First-principles data

| Crystal | System | Method | Remark | Result |
|---|---|---|---|---|
| polar orthorhombic ZrO₂ whose cation sites are 6.25% Al and 3.12% Ge, with 1.56% of the O sites vacant to compensate | zero stress, one Zr₂₉Al₂GeO₆₃ special quasirandom structure (SQS) | HSE06 | the polar phase is strongly distorted | mean static permittivity (at fixed strain) 29.6; static permittivity along the long axis a (at fixed strain) 20.0; static permittivity along b (at fixed strain) 29.6; static permittivity along the polar axis c (at fixed strain) 39.2 |
| La-doped, O-deficient tetragonal HfO₂ (P42/nmc) with La on 6.25% of cation sites and compensating vacancies on 1.56% of O sites | epitaxially strained to the (001) plane of the polar phase at -3% biaxial strain, in its own lowest-energy orientation, single Hf₃₀La₂O₆₃ SQS | r²SCAN | the same calculation in r2SCAN+rVV10 missed its lab check; the tetragonal cell is distorted, and is tetragonal only on average | mean static permittivity (at fixed strain) 32.5; static permittivity normal to the film (at fixed strain, with its fourfold axis in the film's plane) 39.8; lowest principal static permittivity (at fixed strain) 24.6; middle principal static permittivity (at fixed strain) 30.2; highest principal static permittivity (at fixed strain) 42.5 |
| monoclinic P21/c Hf₀.₅Zr₀.₅O₂ with 3.12% cation-site Ca doping and 1.56% of O sites vacant for charge compensation | epitaxially strained to the (001) plane of the polar phase at +3% biaxial strain, in its own lowest-energy orientation, single Zr₁₆Hf₁₅CaO₆₃ SQS | r²SCAN | not checked against measurements | mean static permittivity (at fixed strain) 19.3; static permittivity normal to the film (at fixed strain, with its long axis in the film's plane and its twofold axis in the film's plane) 20.9; mean optical permittivity 4.63; lowest principal static permittivity (at fixed strain) 16.5; middle principal static permittivity (at fixed strain) 20.3; highest principal static permittivity (at fixed strain) 21.0 |
| HfO₂:Y,Nb (3.12 and 3.12 cat%, respectively) in the monoclinic P21/c phase | zero stress, one Hf₃₀YNbO₆₄ special quasirandom structure (SQS) | r²SCAN | - | mean static permittivity (at fixed strain) 18.1; lowest principal static permittivity (at fixed strain) 14.8; middle principal static permittivity (at fixed strain) 18.8; highest principal static permittivity (at fixed strain) 20.7 |
| tetragonal (P42/nmc) ZrO2 with Ce on 9.38% of the cation sites | stress-free, one quasi-random Zr29Ce3O64 cell | LDA | the same calculation in r2SCAN+rVV10 missed its lab check | mean static permittivity (at fixed strain) 37.5; lowest principal static permittivity (at fixed strain) 23.7; middle principal static permittivity (at fixed strain) 40.9; highest principal static permittivity (at fixed strain) 48.0 |
| ZrO₂:Sr,Ta (3.12 and 6.25 cat%, respectively) in the monoclinic P21/c phase | zero stress, one Zr₂₉Ta₂SrO₆₄ special quasirandom structure (SQS) | LDA | - | mean static permittivity (at fixed strain) 20.1; lowest principal static permittivity (at fixed strain) 16.1; middle principal static permittivity (at fixed strain) 21.1; highest principal static permittivity (at fixed strain) 23.0 |
| polar orthorhombic (Pca21) HfO2 with Mg on 3.12% of the cation sites and compensating vacancies on 1.56% of the O sites | (111) film at -2% biaxial strain, one quasi-random Hf31MgO63 cell | GGA-PBEsol | not checked against measurements | mean static permittivity (at fixed strain) 21.1; static permittivity normal to the film (at fixed strain) 22.8; mean optical permittivity 5.07; static permittivity along the long axis a (at fixed strain) 18.8; static permittivity along b (at fixed strain) 22.5; static permittivity along the polar axis c (at fixed strain) 22.0 |
| rutile cell of 8 TiO₂ formula units in which hafnium replaces 1 of the titanium atoms | coherent (101) epilayer on MoO₂ substrate, SG P1, ideal rutile crystal axes, single domain, 0 K, const. strain | GGA-PBEsol | the same calculation in r2SCAN+rVV10 missed its lab check; for one orientation of the dopants; the cell is polar, so this may be a frozen ferroelectric's response; undoped rutile TiO2 comes out much too soft | mean static permittivity 129; static permittivity normal to the film 158; static permittivity along a 88.0; static permittivity along b 115; static permittivity along c 185 |